We ran r²SCAN on the (310) surface of YAl in Pm-3m and found that its surface energy is 1.34 J/m².

We ran HSE06 on zinc-blende GeSi in F-43m and found that its energy of formation is 0.02 eV per atom.

We ran r²SCAN on Y₄CuTe₃ in Cmmm and found that its volume is 28.2 Å³ per atom.

We ran r2SCAN+rVV10 on zinc-blende GaP in F-43m and found that its energy of formation is -0.51 eV per atom. Experiment gives it a formation enthalpy of -102.5 kJ/mol, or -0.5312 eV/atom (zincblende, 300 K).

We ran r²SCAN on a (105) slab of T2-Nb₅SiB₂ and found that its surface energy is 2.95 J/m².

When a (0001) slab of Sc₅Ge₃ in P6₃/mcm is calculated with r²SCAN, the surface energy is 1.36 J/m².

When K₂AgAs in Cmcm is calculated with HSE06, the calculated band gap is 1.81 eV.

When Ta₈Ir in R-3 is calculated with r²SCAN, the density is 17.35 g/cm³, the energy above competing phases is 36 meV/atom, the cohesive energy is 8.07 eV/atom and the states at Fermi level is 0.82 per eV per atom.

We ran r²SCAN on Cu₂SiTeS₂ in Cmc2₁ and found that its shear modulus is 35 GPa and its Young's modulus is 91 GPa.

We ran HSE06 on the v_O⁰ defect in CrVO4-type InPO₄ in Cmcm and found that its change of the net moment by a vacancy is 0.00 μB.

We ran r2SCAN+rVV10 on AgFeMo₂O₈ in C2/c and found that its density is 4.72 g/cm³, its energy above competing phases is 35 meV/atom and its cohesive energy is 5.36 eV/atom.

We ran a hydrogen-like model (on r2SCAN's band mass) on the Cuᵢ defect in Ca₆Sn₂O in Fm-3m (remark: a hydrogen-like estimate) and found that its defect's donor level, below the conduction-band bottom is 0.00 eV and its defect's deepest level, from the nearer band edge is 0.00 eV.

We ran r2SCANh on Zn₈HfGe₇Te₈O₄₈ in P312 and found that its energy of formation is -1.50 eV per atom.

When a (010) slab of Bi(N₃)₃ in P-1 is calculated with r²SCAN, the ionization potential is 7.33 eV.

When ZnRu₄O₁₀ in P4₂/mnm is calculated with r²SCAN, the density is 6.61 g/cm³, the energy above competing phases is -3 meV/atom, the cohesive energy is 4.87 eV/atom and the states at Fermi level is 0.28 per eV per atom.

When Cu₂CdGeSe₃S in Cm is calculated with HSE06, the calculated least direct gap is 1.08 eV, the calculated band gap with spin-orbit coupling is 1.03 eV, the density is 5.36 g/cm³ and the energy above competing phases is 3 meV/atom.